First-principles data

| compound | system | theory | remark | peak normal stress σ_max in an ab initio tensile test [GPa] |
|---|---|---|---|---|
| Au substituting for Cu at the Σ5 (310)[001] symmetric tilt grain boundary in fcc Cu | one Au atom per 0.20 nm² of boundary, pulled along its normal at 0 K with the lateral lattice held, 40-site bicrystal 3.6 Å across at its narrowest with boundaries 12 Å apart | RPBE | not checked against measurements; usually a few % past an instability | 12.9 |